rev-vdW-DF2 gives Hg2Zn3Se5 (space group Cm) a calculated HOMO-LUMO energy gap ΔEHL of 0.000 eV. DFT (PBEsol) gives SnGeSi6 (space group Pmm2) a calculated HOMO-LUMO energy gap ΔEHL of 0.147 eV. DFT (PBEsol) predicts that the point defect Ge_{As} (next to 4 Ga) in InGa2As3 (space group P31m) (1 out of 18) has a calculated HOMO-LUMO energy gap ΔEHL of 0.000 eV. HSE06 hybrid DFT predicts that a neutral Sb-on-Al antisite (next to 1 As and 3 P) in Al4PAsSb2 (space group R3m) (32-atom cell) has a calculated HOMO-LUMO energy gap ΔEHL of 0.155 eV, a total magnetic moment per cell of 0.000 μ_B and a largest atomic spin magnetic moment of 0.000 μ_B. HSE06 hybrid DFT gives the point defect Hf_{In} in TlSe-type InGaTe2 (space group I4/mcm) (1 out of 8) a calculated HOMO-LUMO energy gap ΔEHL of 0.000 eV. WC gives the point defect C_{O} in cubic CeO2 (dopant: C, 6.25%) a calculated HOMO-LUMO energy gap ΔEHL of 0.000 eV. HSE06 hybrid DFT predicts that In substituting for Sn (site 1 of 4) in Sn4GeS4Se (space group Cm) (1 in 12) has a calculated HOMO-LUMO energy gap ΔEHL of 0.000 eV. DFT (PBEsol) predicts that the point defect In_{Hf} (site 2 of 2) in a sheet of Hf3Ti2Se10 (1 out of 6) has a calculated HOMO-LUMO energy gap ΔEHL of 0.000 eV. r2SCAN meta-GGA predicts that the point defect V_{Ga}^0 (site 2 of 2) in InGaN2 (space group Amm2) (32-atom supercell) has a calculated HOMO-LUMO energy gap ΔEHL of 0.153 eV. r2SCAN meta-GGA gives In substituting for Nb in NbAs (space group I41md) (1 in 18) a calculated HOMO-LUMO energy gap ΔEHL of 0.000 eV. DFT-LDA predicts that the point defect V_{Te}^0 (site 2 of 2) in Pb5HgTe6 (space group C2/m) (36-atom supercell) has a calculated HOMO-LUMO energy gap ΔEHL of 0.000 eV. HSE06 hybrid DFT predicts that the point defect V_{Sr}^0 (11-fold site) in Sr6SiSn2 (space group P31m) (27-atom supercell) has a calculated HOMO-LUMO energy gap ΔEHL of 0.000 eV.